Simulation summary

When Ga3Zr4C6 (P63/mmc, hexagonal) is calculated with DFT (r2SCAN), the formation energy is -0.46 eV per atom.

We ran r2SCAN+rVV10 on the (123) surface of Ag2BeSnS4 (I-4) (remark: may be polar) and found that its surface energy is 0.70 J/m².

When OsNbTa2(331) surface (Fm-3m, cubic) is calculated with DFT (r2SCAN), the surface energy is 3.08 J/m².

When MoScB4 (Immm, orthorhombic) is calculated with DFT-PBEsol, the shear modulus is 233 GPa and the Young's modulus is 540 GPa.

When GaY6Se4S(10-1) surface (C2/m, monoclinic) is calculated with r2SCAN+rVV10, the surface energy is 0.81 J/m².

We ran hybrid DFT (HSE06) on Cu2TiTe3 (C2/m) and found that its calculated band gap is 0.39 eV.

We ran r2SCAN+rVV10 on ordered Mg0.25Zn0.75Te(110) surface (P-43m, cubic) and found that its semilocal electron affinity is 3.68 eV and its semilocal ionisation energy is 5.58 eV.

We ran DFT (r2SCAN) on SnZr3N2(20-23) surface (P63/mmc, hexagonal) and found that its surface energy is 1.64 J/m².

We ran DFT (r2SCAN) on a (11-20) slab of Tl3BO3 (thallium(I) orthoborate) (P63/m, hexagonal) and found that its surface energy is 0.22 J/m².

When PdSc2Ge (P21/m, monoclinic) is calculated with DFT (r2SCAN), the formation energy is -0.92 eV per atom.

We ran DFT (r2SCAN) on VMoO3 (R3c) and found that its calculated least direct gap is 0.50 eV.

When Mn3NiLi3O8(01-1) surface (P-1, triclinic) is calculated with r2SCAN+U, the adsorption energy of H on an anion is -0.71 eV.